Crystal, System, Method, Remark, Initial-state oxygen 1s core-electron binding energy minus its mean value in the film without defects [eV], Defect-induced initial-state shift in the O 1s binding energy of the same atom [eV]
amorphous In-Ga-Zn oxide (In:Ga:Zn = 10:1:1), "O atom (bonded to 4 In; 3.56 Å from the defect) at an O vacancy holding one H (charge +1; as H on metal; the missing O was bonded to 4 In; nearest metals In at 2.2 Å, In at 2.2 Å, In at 2.5 Å, In at 3.1 Å and Zn at 3.4 Å)", DFT-r2SCAN, "not checked against measurements; a learned potential made the glass; without the cell's charged background, about 0.2 eV higher per unit of positive charge; with the core hole its sign may differ", 0.08, 0.04